DFT results

InB3N2As2 (R3m) (at 16 GPa) was studied in GFN1-xTB (tight binding), where its volume equals 11 Å³/atom.